Simulation summary

We ran HSE06 hybrid DFT on the monoclinic BaIn4Sb2(010) surface in C2/m, #12 (7.6 Å thick) and found that its mean density of states in a window of roughly ±0.2 eV centred on EF is 0.277 states/eV per atom.
When orthorhombic CoFe2Mn2 in Fmmm, #69 is calculated with PET-OMat-S (machine-learned potential) (remark: without LO-TO splitting), the highest phonon wavenumber at q = 0 (without LO–TO splitting) is 297 cm^-1.
We ran OFR2 on a neutral P-on-As antisite (site 4 of 5) in In7GaP3As5 in P1 (32-atom cell, from the pure elements) (remark: doubtful: it includes the strain energy of another functional's geometry) and found that its formation enthalpy is 0.03 eV.
We ran SOGGA on Sb substituting for Ta in gamma′-Co3Ta (with 12.5% antimony) and found that its mean density of states in a window of roughly ±0.4 eV centred on EF is 1.134 states/eV per atom.
We ran optB88-vdW on the tetragonal Sn2Ta(101) surface in I4/mcm, #140 (10.8 Å thick) and found that its mean density of states in a window of roughly ±0.2 eV centred on EF is 0.589 states/eV per atom.
When tetragonal Co12TaW2 in I4/m, #87 is calculated with PBEsol+DMFT, the largest local d moment surviving at long times in the paramagnet is 0.378 Bohr magnetons, the largest instantaneous d-shell moment m_inst is 1.494 Bohr magnetons and the mass enhancement m*/m is 1.653.
When the hexagonal BaSbTl(10-10) surface in P6_3mc, #186 (8.4 Å thick) is calculated with r2SCAN meta-GGA, the calculated smallest direct gap is 0.567 eV.
We ran DFT (PBEsol) on Sc substituting for Sr (site 2 of 3) in trigonal FeMn2O9Sr3 in P3m1, #156 (substituted fraction x = 1/9) and found that its mean density of states in a window of roughly ±0.4 eV centred on EF is 0.215 states/eV per atom, its spin polarization P close to the Fermi level is 38.84 %, its cell spin magnetic moment is 13 Bohr magnetons and its largest local spin magnetic moment μ_spin is 3.024 Bohr magnetons.
We ran r2SCAN meta-GGA on orthorhombic Co3Si4Zr2 in Cmce, #64 and found that its formation energy is -0.74 eV/atom.
We ran DFT-LDA on a neutral O interstitial in Sc4CdZnO8 in F-43m (28-atom cell, from the pure elements) (remark: doubtful: it includes the strain energy of another functional's geometry) and found that its formation enthalpy is 0.68 eV.
We ran optB88-vdW on a neutral Ge vacancy (next to 4 Ir and 5 Ni) in orthorhombic Ge2IrNi3 in Pmc2_1, #26 (pure-element reservoirs, 24-atom supercell) (remark: doubtful: it includes the strain energy of another functional's geometry) and found that its formation enthalpy is 1.66 eV.
When tetragonal Al5LaRh in P4/mmm, #123 is calculated with HSE12s, the mean density of states in a window of roughly ±0.4 eV centred on EF is 0.234 states/eV per atom.
We ran HISS on a thin (010)-oriented layer of Ni2Pt (about 11 Å thick, with cobalt in place of the outermost nickel) and found that its calculated band gap Eg is 0.00 eV.
We ran HSE06 hybrid DFT on monoclinic ordered Hg0.4Zn0.6Se0.8Te0.2 in Cm, #8 and found that its calculated largest energy gap near the Fermi level is 0.671 eV and its calculated ε(lowest unoccupied) − ε(highest occupied) is 0.671 eV.
We ran r2SCAN meta-GGA on tetragonal Ag4Br4S3Sr4Te in I4mm, #107 and found that its hole conductivity effective mass (directional harmonic mean) is 0.782 m0.
When tetragonal Ga2GeS in I-42d, #122 is calculated with r2SCAN meta-GGA, the K0 is 67 GPa.
We ran r2SCAN+rVV10 on Ti substituting for Fe in tavorite-type FFeO4S in C2/c, #15 (substituted fraction x = 1/4) (remark: not the ground state) and found that its cell spin magnetic moment is 14 Bohr magnetons and its largest local spin magnetic moment μ_spin is 3.993 Bohr magnetons.
When orthorhombic GeMoNi in Pnma, #62 is calculated with r2SCAN meta-GGA, the mean density of states in a window of roughly ±0.4 eV centred on EF is 0.649 states/eV per atom.
We ran vdW-DF-cx on the monoclinic Co6FeGa3(010) surface in P2_1/m, #11 (8.0 Å thick) and found that its mean density of states in a window of roughly ±0.2 eV centred on EF is 1.041 states/eV per atom, its spin polarization P close to the Fermi level is -51.96 % and its largest local spin magnetic moment μ_spin is 2.827 Bohr magnetons.
We ran DFT (PBEsol) on ScCuAg4 in R3m and found that its formation energy is -0.09 eV/atom.
We ran r2SCAN meta-GGA on a thin (100)-oriented layer of CuLi5O4 (slab thickness of about 10 Å, surface indexed in the ordered cell) and found that its calculated band gap Eg is 1.41 eV.
We ran DFT (PBEsol) on tetragonal Ge2Ir2Pr in P4/nmm, #129 and found that its mean density of states in a window of roughly ±0.2 eV centred on EF is 1.662 states/eV per atom, its spin polarization P close to the Fermi level is 71.11 % and its largest local spin magnetic moment μ_spin is 1.866 Bohr magnetons.
We ran DFT (PBEsol) on a neutral F interstitial defect in trigonal AlGaInSb3 in P3m1, #156 (pure-element reservoirs, 36-atom supercell) and found that its formation enthalpy is -3.21 eV.
We ran r2SCAN meta-GGA on rhombohedral AsAu3H3La3P2 in R3, #146 and found that its transverse elastic wave velocity in the polycrystal is 2.348 km s⁻¹ and its Debye temperature ΘD from the average sound velocity is 295.9 K.